Simulation summary

DFT-LDA predicts that a (11-20)-oriented ordered In0.4Al0.6Sb surface (No. 160) (film 4.5 angstroms in thickness) has an E_vac − E_VBM of 5.2 eV.